[r2SCAN+rVV10] orthorhombic PbGdCuSe₃ (space group Cmcm, no. 63), 155Gd Mössbauer effect: Gd IS (vs. SmPd₃ source) = 0.54 mm/s, Gd quadrupole coupling constant = -1.05 mm/s, gadolinium electric field gradient (V_zz) = -2.39 ×10²¹ V/m², η of the EFG at Gd = 0.85
[DFT (r2SCAN)] hexagonal Ti₆Ga₂P (space group P6̄2m, no. 189): bulk modulus K = 139 GPa